DFT results

CsCl-type HfRu, DFT-r2SCAN optimised crystal structure | r2SCAN + Boltzmann transport with a constant mean free path (remark: not checked against measurements) | [ρ(B) − ρ(0)]/ρ(0) (orbital, B ⊥ J, mean of three axes, Bλ = 100 T nm): 1.1 % | [ρ(B) − ρ(0)]/ρ(0) (orbital, B ⊥ J, mean of three axes, Bλ = 1000 T nm): 44 % | longitudinal orbital MR ratio [ρ(B) − ρ(0)]/ρ(0) at Bℓ = 100 T nm, three-axis mean: 0.061 % | longitudinal orbital MR ratio [ρ(B) − ρ(0)]/ρ(0) at Bℓ = 1000 T nm, three-axis mean: 0.99 %
La3Al11 [Immm], r2SCAN structure, axes a < b < c | r2SCAN + SOC + Boltzmann transport with a constant mean free path (remark: not checked against measurements) | [ρ(B) − ρ(0)]/ρ(0) (orbital, B ⊥ J, mean of three axes, Bλ = 100 T nm): 6.3 % | [ρ(B) − ρ(0)]/ρ(0) (orbital, B ⊥ J, mean of three axes, Bλ = 1000 T nm): 110 % | longitudinal orbital MR ratio [ρ(B) − ρ(0)]/ρ(0) at Bℓ = 100 T nm, three-axis mean: 3.3 % | longitudinal orbital MR ratio [ρ(B) − ρ(0)]/ρ(0) at Bℓ = 1000 T nm, three-axis mean: 37 %
Sc$_{2}$Pt [Pnma], geometry optimized at the r²SCAN level, axis convention b < a < c | r2SCAN + Boltzmann transport with a constant mean free path (remark: not checked against measurements) | [ρ(B) − ρ(0)]/ρ(0) (orbital, B ⊥ J, mean of three axes, Bλ = 100 T nm): 2.7 % | [ρ(B) − ρ(0)]/ρ(0) (orbital, B ⊥ J, mean of three axes, Bλ = 1000 T nm): 60 % | longitudinal orbital MR ratio [ρ(B) − ρ(0)]/ρ(0) at Bℓ = 100 T nm, three-axis mean: 1.0 % | longitudinal orbital MR ratio [ρ(B) − ρ(0)]/ρ(0) at Bℓ = 1000 T nm, three-axis mean: 17 %
SnNbS$_{2}$ [P6$_{3}$/mmc], DFT-r2SCAN optimised crystal structure | LAK + Boltzmann transport with a constant mean free path (remark: not checked against measurements) | [ρ(B) − ρ(0)]/ρ(0) (orbital, B ⊥ J, mean of three axes, Bλ = 100 T nm): 1.4 % | [ρ(B) − ρ(0)]/ρ(0) (orbital, B ⊥ J, mean of three axes, Bλ = 1000 T nm): 25 % | longitudinal orbital MR ratio [ρ(B) − ρ(0)]/ρ(0) at Bℓ = 100 T nm, three-axis mean: 0.42 % | longitudinal orbital MR ratio [ρ(B) − ρ(0)]/ρ(0) at Bℓ = 1000 T nm, three-axis mean: 3.5 %
BaSb$_{2}$ [P2$_{1}$/m], geometry optimized at the r²SCAN level, axis convention b < a < c | r2SCAN + Boltzmann transport with a constant mean free path (remark: not checked against measurements; without dispersion, so weakly bound layers or chains may lie too far apart; its Fermi surface is small, so slight doping could change this greatly) | [ρ(B) − ρ(0)]/ρ(0) (orbital, B ⊥ J, mean of three axes, Bλ = 100 T nm): 5.9 % | [ρ(B) − ρ(0)]/ρ(0) (orbital, B ⊥ J, mean of three axes, Bλ = 1000 T nm): 180 % | longitudinal orbital MR ratio [ρ(B) − ρ(0)]/ρ(0) at Bℓ = 100 T nm, three-axis mean: 2.4 % | longitudinal orbital MR ratio [ρ(B) − ρ(0)]/ρ(0) at Bℓ = 1000 T nm, three-axis mean: 25 %
ThCr2Si2-type LaPd$_{2}$As$_{2}$, DFT-r2SCAN optimised crystal structure | r2SCAN + Boltzmann transport with a constant mean free path (remark: not checked against measurements) | [ρ(B) − ρ(0)]/ρ(0) (orbital, B ⊥ J, mean of three axes, Bλ = 100 T nm): 0.89 % | [ρ(B) − ρ(0)]/ρ(0) (orbital, B ⊥ J, mean of three axes, Bλ = 1000 T nm): 22 % | longitudinal orbital MR ratio [ρ(B) − ρ(0)]/ρ(0) at Bℓ = 100 T nm, three-axis mean: 0.53 % | longitudinal orbital MR ratio [ρ(B) − ρ(0)]/ρ(0) at Bℓ = 1000 T nm, three-axis mean: 12 %
A15 Nb$_{3}$Ga, DFT-r2SCAN optimised crystal structure | PBEsol + Boltzmann transport with a constant mean free path (remark: not checked against measurements; the lattice has imaginary phonons at 295 K in one or more functionals) | [ρ(B) − ρ(0)]/ρ(0) (orbital, B ⊥ J, mean of three axes, Bλ = 100 T nm): 3.5 % | [ρ(B) − ρ(0)]/ρ(0) (orbital, B ⊥ J, mean of three axes, Bλ = 1000 T nm): 73 % | longitudinal orbital MR ratio [ρ(B) − ρ(0)]/ρ(0) at Bℓ = 100 T nm, three-axis mean: 1.2 % | longitudinal orbital MR ratio [ρ(B) − ρ(0)]/ρ(0) at Bℓ = 1000 T nm, three-axis mean: 12 %
YPb$_{2}$ [Cmcm], r²SCAN geometry, c < a < b setting | LAK + Boltzmann transport with a constant mean free path (remark: not checked against measurements) | [ρ(B) − ρ(0)]/ρ(0) (orbital, B ⊥ J, mean of three axes, Bλ = 100 T nm): 2.7 % | [ρ(B) − ρ(0)]/ρ(0) (orbital, B ⊥ J, mean of three axes, Bλ = 1000 T nm): 58 % | longitudinal orbital MR ratio [ρ(B) − ρ(0)]/ρ(0) at Bℓ = 100 T nm, three-axis mean: 1.4 % | longitudinal orbital MR ratio [ρ(B) − ρ(0)]/ρ(0) at Bℓ = 1000 T nm, three-axis mean: 27 %
ScOsGe [P-62m], r2SCAN structure | HSE06 + Boltzmann transport with a constant mean free path (remark: not checked against measurements) | [ρ(B) − ρ(0)]/ρ(0) (orbital, B ⊥ J, mean of three axes, Bλ = 100 T nm): 0.58 % | [ρ(B) − ρ(0)]/ρ(0) (orbital, B ⊥ J, mean of three axes, Bλ = 1000 T nm): 37 % | longitudinal orbital MR ratio [ρ(B) − ρ(0)]/ρ(0) at Bℓ = 100 T nm, three-axis mean: 0.39 % | longitudinal orbital MR ratio [ρ(B) − ρ(0)]/ρ(0) at Bℓ = 1000 T nm, three-axis mean: 21 %
Lu$_{5}$Ge$_{3}$C [P6$_{3}$/mcm], DFT-r2SCAN optimised crystal structure | r2SCAN + SOC + Boltzmann transport with a constant mean free path (remark: not checked against measurements) | [ρ(B) − ρ(0)]/ρ(0) (orbital, B ⊥ J, mean of three axes, Bλ = 100 T nm): 3.0 % | [ρ(B) − ρ(0)]/ρ(0) (orbital, B ⊥ J, mean of three axes, Bλ = 1000 T nm): 66 % | longitudinal orbital MR ratio [ρ(B) − ρ(0)]/ρ(0) at Bℓ = 100 T nm, three-axis mean: 1.3 % | longitudinal orbital MR ratio [ρ(B) − ρ(0)]/ρ(0) at Bℓ = 1000 T nm, three-axis mean: 21 %
La2Rh3Si5 [Ibam], r2SCAN structure, axes c < a < b | LAK + Boltzmann transport with a constant mean free path (remark: not checked against measurements) | [ρ(B) − ρ(0)]/ρ(0) (orbital, B ⊥ J, mean of three axes, Bλ = 100 T nm): 6.1 % | [ρ(B) − ρ(0)]/ρ(0) (orbital, B ⊥ J, mean of three axes, Bλ = 1000 T nm): 110 % | longitudinal orbital MR ratio [ρ(B) − ρ(0)]/ρ(0) at Bℓ = 100 T nm, three-axis mean: 3.1 % | longitudinal orbital MR ratio [ρ(B) − ρ(0)]/ρ(0) at Bℓ = 1000 T nm, three-axis mean: 39 %
CaPdIn2 [Cmcm], r2SCAN structure, axes a < c < b | r2SCAN + SOC + Boltzmann transport with a constant mean free path (remark: not checked against measurements) | [ρ(B) − ρ(0)]/ρ(0) (orbital, B ⊥ J, mean of three axes, Bλ = 100 T nm): 3.4 % | [ρ(B) − ρ(0)]/ρ(0) (orbital, B ⊥ J, mean of three axes, Bλ = 1000 T nm): 78 % | longitudinal orbital MR ratio [ρ(B) − ρ(0)]/ρ(0) at Bℓ = 100 T nm, three-axis mean: 0.91 % | longitudinal orbital MR ratio [ρ(B) − ρ(0)]/ρ(0) at Bℓ = 1000 T nm, three-axis mean: 17 %
Hf$_{2}$CoP [P2$_{1}$/m], geometry optimized at the r²SCAN level, axis convention b < a < c | HSE06 + Boltzmann transport with a constant mean free path (remark: not checked against measurements) | [ρ(B) − ρ(0)]/ρ(0) (orbital, B ⊥ J, mean of three axes, Bλ = 100 T nm): 0.88 % | [ρ(B) − ρ(0)]/ρ(0) (orbital, B ⊥ J, mean of three axes, Bλ = 1000 T nm): 21 % | longitudinal orbital MR ratio [ρ(B) − ρ(0)]/ρ(0) at Bℓ = 100 T nm, three-axis mean: 0.40 % | longitudinal orbital MR ratio [ρ(B) − ρ(0)]/ρ(0) at Bℓ = 1000 T nm, three-axis mean: 7.8 %
B33 HfPt [Cmcm], r2SCAN structure, axes a < c < b | r2SCAN + Boltzmann transport with a constant mean free path (remark: not checked against measurements; the lattice has imaginary phonons at 295 K in one or more functionals) | [ρ(B) − ρ(0)]/ρ(0) (orbital, B ⊥ J, mean of three axes, Bλ = 100 T nm): 1.4 % | [ρ(B) − ρ(0)]/ρ(0) (orbital, B ⊥ J, mean of three axes, Bλ = 1000 T nm): 38 % | longitudinal orbital MR ratio [ρ(B) − ρ(0)]/ρ(0) at Bℓ = 100 T nm, three-axis mean: 0.67 % | longitudinal orbital MR ratio [ρ(B) − ρ(0)]/ρ(0) at Bℓ = 1000 T nm, three-axis mean: 14 %
LiCaSi$_{2}$ [Pnma], geometry optimized at the r²SCAN level, axis convention b < a < c | r2SCAN + Boltzmann transport with a constant mean free path (remark: not checked against measurements) | [ρ(B) − ρ(0)]/ρ(0) (orbital, B ⊥ J, mean of three axes, Bλ = 100 T nm): 0.61 % | [ρ(B) − ρ(0)]/ρ(0) (orbital, B ⊥ J, mean of three axes, Bλ = 1000 T nm): 23 % | longitudinal orbital MR ratio [ρ(B) − ρ(0)]/ρ(0) at Bℓ = 100 T nm, three-axis mean: 0.22 % | longitudinal orbital MR ratio [ρ(B) − ρ(0)]/ρ(0) at Bℓ = 1000 T nm, three-axis mean: 5.7 %
Nb$_{7}$B$_{6}$C$_{3}$ [Cmmm], r2SCAN-optimized geometry with lattice parameters a < c < b | r2SCAN + SOC + Boltzmann transport with a constant mean free path (remark: not checked against measurements) | [ρ(B) − ρ(0)]/ρ(0) (orbital, B ⊥ J, mean of three axes, Bλ = 100 T nm): 5.4 % | [ρ(B) − ρ(0)]/ρ(0) (orbital, B ⊥ J, mean of three axes, Bλ = 1000 T nm): 110 % | longitudinal orbital MR ratio [ρ(B) − ρ(0)]/ρ(0) at Bℓ = 100 T nm, three-axis mean: 2.5 % | longitudinal orbital MR ratio [ρ(B) − ρ(0)]/ρ(0) at Bℓ = 1000 T nm, three-axis mean: 29 %
LiCa$_{2}$Ge$_{3}$ [Pnnm], r²SCAN geometry, c < a < b setting | r2SCAN + SOC + Boltzmann transport with a constant mean free path (remark: not checked against measurements) | [ρ(B) − ρ(0)]/ρ(0) (orbital, B ⊥ J, mean of three axes, Bλ = 100 T nm): 3.6 % | [ρ(B) − ρ(0)]/ρ(0) (orbital, B ⊥ J, mean of three axes, Bλ = 1000 T nm): 110 % | longitudinal orbital MR ratio [ρ(B) − ρ(0)]/ρ(0) at Bℓ = 100 T nm, three-axis mean: 0.50 % | longitudinal orbital MR ratio [ρ(B) − ρ(0)]/ρ(0) at Bℓ = 1000 T nm, three-axis mean: 6.7 %
Li2Sb [P-62c], r2SCAN structure | r2SCAN + Boltzmann transport with a constant mean free path (remark: not checked against measurements) | [ρ(B) − ρ(0)]/ρ(0) (orbital, B ⊥ J, mean of three axes, Bλ = 100 T nm): 0.74 % | [ρ(B) − ρ(0)]/ρ(0) (orbital, B ⊥ J, mean of three axes, Bλ = 1000 T nm): 34 % | longitudinal orbital MR ratio [ρ(B) − ρ(0)]/ρ(0) at Bℓ = 100 T nm, three-axis mean: 0.47 % | longitudinal orbital MR ratio [ρ(B) − ρ(0)]/ρ(0) at Bℓ = 1000 T nm, three-axis mean: 20 %
NiGe$_{2}$ [Cmce], crystal structure from r²SCAN, lattice constants ordered c < b < a | PBEsol + Boltzmann transport with a constant mean free path (remark: not checked against measurements) | [ρ(B) − ρ(0)]/ρ(0) (orbital, B ⊥ J, mean of three axes, Bλ = 100 T nm): 2.4 % | [ρ(B) − ρ(0)]/ρ(0) (orbital, B ⊥ J, mean of three axes, Bλ = 1000 T nm): 59 % | longitudinal orbital MR ratio [ρ(B) − ρ(0)]/ρ(0) at Bℓ = 100 T nm, three-axis mean: 0.94 % | longitudinal orbital MR ratio [ρ(B) − ρ(0)]/ρ(0) at Bℓ = 1000 T nm, three-axis mean: 17 %
CaPtSi [P2$_{1}$/c], geometry optimized at the r²SCAN level, axis convention b < a < c | PBEsol + Boltzmann transport with a constant mean free path (remark: not checked against measurements) | [ρ(B) − ρ(0)]/ρ(0) (orbital, B ⊥ J, mean of three axes, Bλ = 100 T nm): 1.4 % | [ρ(B) − ρ(0)]/ρ(0) (orbital, B ⊥ J, mean of three axes, Bλ = 1000 T nm): 58 % | longitudinal orbital MR ratio [ρ(B) − ρ(0)]/ρ(0) at Bℓ = 100 T nm, three-axis mean: 0.52 % | longitudinal orbital MR ratio [ρ(B) − ρ(0)]/ρ(0) at Bℓ = 1000 T nm, three-axis mean: 13 %
ZrCu4Ag [F-43m], r2SCAN structure | LAK + Boltzmann transport with a constant mean free path (remark: not checked against measurements) | [ρ(B) − ρ(0)]/ρ(0) (orbital, B ⊥ J, mean of three axes, Bλ = 100 T nm): 0.78 % | [ρ(B) − ρ(0)]/ρ(0) (orbital, B ⊥ J, mean of three axes, Bλ = 1000 T nm): 28 % | longitudinal orbital MR ratio [ρ(B) − ρ(0)]/ρ(0) at Bℓ = 100 T nm, three-axis mean: 0.44 % | longitudinal orbital MR ratio [ρ(B) − ρ(0)]/ρ(0) at Bℓ = 1000 T nm, three-axis mean: 9.4 %
NiRhAs [P4/nmm], DFT-r2SCAN optimised crystal structure | r2SCAN + Boltzmann transport with a constant mean free path (remark: not checked against measurements) | [ρ(B) − ρ(0)]/ρ(0) (orbital, B ⊥ J, mean of three axes, Bλ = 100 T nm): 1.2 % | [ρ(B) − ρ(0)]/ρ(0) (orbital, B ⊥ J, mean of three axes, Bλ = 1000 T nm): 42 % | longitudinal orbital MR ratio [ρ(B) − ρ(0)]/ρ(0) at Bℓ = 100 T nm, three-axis mean: 1.2 % | longitudinal orbital MR ratio [ρ(B) − ρ(0)]/ρ(0) at Bℓ = 1000 T nm, three-axis mean: 28 %
NaTl [Cmcm], r2SCAN structure, axes c < b < a | LAK + Boltzmann transport with a constant mean free path (remark: not checked against measurements) | [ρ(B) − ρ(0)]/ρ(0) (orbital, B ⊥ J, mean of three axes, Bλ = 100 T nm): 4.6 % | [ρ(B) − ρ(0)]/ρ(0) (orbital, B ⊥ J, mean of three axes, Bλ = 1000 T nm): 88 % | longitudinal orbital MR ratio [ρ(B) − ρ(0)]/ρ(0) at Bℓ = 100 T nm, three-axis mean: 2.1 % | longitudinal orbital MR ratio [ρ(B) − ρ(0)]/ρ(0) at Bℓ = 1000 T nm, three-axis mean: 27 %
Ca3Pd2 [R-3], r2SCAN structure | LAK + Boltzmann transport with a constant mean free path (remark: not checked against measurements) | [ρ(B) − ρ(0)]/ρ(0) (orbital, B ⊥ J, mean of three axes, Bλ = 100 T nm): 3.7 % | [ρ(B) − ρ(0)]/ρ(0) (orbital, B ⊥ J, mean of three axes, Bλ = 1000 T nm): 90 % | longitudinal orbital MR ratio [ρ(B) − ρ(0)]/ρ(0) at Bℓ = 100 T nm, three-axis mean: 2.2 % | longitudinal orbital MR ratio [ρ(B) − ρ(0)]/ρ(0) at Bℓ = 1000 T nm, three-axis mean: 44 %
Y$_{3}$Ge$_{5}$ [Fdd2], r2SCAN-optimized geometry with lattice parameters a < c < b | HSE06 + Boltzmann transport with a constant mean free path (remark: not checked against measurements) | [ρ(B) − ρ(0)]/ρ(0) (orbital, B ⊥ J, mean of three axes, Bλ = 100 T nm): 3.1 % | [ρ(B) − ρ(0)]/ρ(0) (orbital, B ⊥ J, mean of three axes, Bλ = 1000 T nm): 66 % | longitudinal orbital MR ratio [ρ(B) − ρ(0)]/ρ(0) at Bℓ = 100 T nm, three-axis mean: 1.1 % | longitudinal orbital MR ratio [ρ(B) − ρ(0)]/ρ(0) at Bℓ = 1000 T nm, three-axis mean: 16 %
LuNiGe$_{3}$ [Cmmm], r²SCAN geometry, c < a < b setting | HSE06 + Boltzmann transport with a constant mean free path (remark: not checked against measurements) | [ρ(B) − ρ(0)]/ρ(0) (orbital, B ⊥ J, mean of three axes, Bλ = 100 T nm): 2.4 % | [ρ(B) − ρ(0)]/ρ(0) (orbital, B ⊥ J, mean of three axes, Bλ = 1000 T nm): 62 % | longitudinal orbital MR ratio [ρ(B) − ρ(0)]/ρ(0) at Bℓ = 100 T nm, three-axis mean: 0.87 % | longitudinal orbital MR ratio [ρ(B) − ρ(0)]/ρ(0) at Bℓ = 1000 T nm, three-axis mean: 16 %
shandite-type Pd$_{3}$Tl$_{2}$S$_{2}$, DFT-r2SCAN optimised crystal structure | r2SCAN + SOC + Boltzmann transport with a constant mean free path (remark: not checked against measurements) | [ρ(B) − ρ(0)]/ρ(0) (orbital, B ⊥ J, mean of three axes, Bλ = 100 T nm): 2.8 % | [ρ(B) − ρ(0)]/ρ(0) (orbital, B ⊥ J, mean of three axes, Bλ = 1000 T nm): 95 % | longitudinal orbital MR ratio [ρ(B) − ρ(0)]/ρ(0) at Bℓ = 100 T nm, three-axis mean: 1.8 % | longitudinal orbital MR ratio [ρ(B) − ρ(0)]/ρ(0) at Bℓ = 1000 T nm, three-axis mean: 48 %
LaPt2Ge2 [P21/c], r2SCAN structure, axes b < c < a | PBEsol + Boltzmann transport with a constant mean free path (remark: not checked against measurements) | [ρ(B) − ρ(0)]/ρ(0) (orbital, B ⊥ J, mean of three axes, Bλ = 100 T nm): 4.5 % | [ρ(B) − ρ(0)]/ρ(0) (orbital, B ⊥ J, mean of three axes, Bλ = 1000 T nm): 93 % | longitudinal orbital MR ratio [ρ(B) − ρ(0)]/ρ(0) at Bℓ = 100 T nm, three-axis mean: 2.3 % | longitudinal orbital MR ratio [ρ(B) − ρ(0)]/ρ(0) at Bℓ = 1000 T nm, three-axis mean: 32 %
Cu2TiAl [Fm-3m], r2SCAN structure | PBEsol + Boltzmann transport with a constant mean free path (remark: not checked against measurements) | [ρ(B) − ρ(0)]/ρ(0) (orbital, B ⊥ J, mean of three axes, Bλ = 100 T nm): 0.17 % | [ρ(B) − ρ(0)]/ρ(0) (orbital, B ⊥ J, mean of three axes, Bλ = 1000 T nm): 9.7 % | longitudinal orbital MR ratio [ρ(B) − ρ(0)]/ρ(0) at Bℓ = 100 T nm, three-axis mean: 0.26 % | longitudinal orbital MR ratio [ρ(B) − ρ(0)]/ρ(0) at Bℓ = 1000 T nm, three-axis mean: 14 %
Ba$_{2}$MgIr$_{4}$Ge$_{4}$ [Cmcm], geometry optimized at the r²SCAN level, axis convention b < a < c | HSE06 + Boltzmann transport with a constant mean free path (remark: not checked against measurements) | [ρ(B) − ρ(0)]/ρ(0) (orbital, B ⊥ J, mean of three axes, Bλ = 100 T nm): 3.6 % | [ρ(B) − ρ(0)]/ρ(0) (orbital, B ⊥ J, mean of three axes, Bλ = 1000 T nm): 95 % | longitudinal orbital MR ratio [ρ(B) − ρ(0)]/ρ(0) at Bℓ = 100 T nm, three-axis mean: 2.2 % | longitudinal orbital MR ratio [ρ(B) − ρ(0)]/ρ(0) at Bℓ = 1000 T nm, three-axis mean: 35 %
ReBe2 [P63/mmc], r2SCAN structure | r2SCAN + Boltzmann transport with a constant mean free path (remark: not checked against measurements) | [ρ(B) − ρ(0)]/ρ(0) (orbital, B ⊥ J, mean of three axes, Bλ = 100 T nm): 1.2 % | [ρ(B) − ρ(0)]/ρ(0) (orbital, B ⊥ J, mean of three axes, Bλ = 1000 T nm): 38 % | longitudinal orbital MR ratio [ρ(B) − ρ(0)]/ρ(0) at Bℓ = 100 T nm, three-axis mean: 0.61 % | longitudinal orbital MR ratio [ρ(B) − ρ(0)]/ρ(0) at Bℓ = 1000 T nm, three-axis mean: 14 %
antiperovskite Ni$_{3}$InN, DFT-r2SCAN optimised crystal structure | PBEsol + Boltzmann transport with a constant mean free path (remark: not checked against measurements) | [ρ(B) − ρ(0)]/ρ(0) (orbital, B ⊥ J, mean of three axes, Bλ = 100 T nm): 0.95 % | [ρ(B) − ρ(0)]/ρ(0) (orbital, B ⊥ J, mean of three axes, Bλ = 1000 T nm): 54 % | longitudinal orbital MR ratio [ρ(B) − ρ(0)]/ρ(0) at Bℓ = 100 T nm, three-axis mean: 0.41 % | longitudinal orbital MR ratio [ρ(B) − ρ(0)]/ρ(0) at Bℓ = 1000 T nm, three-axis mean: 6.9 %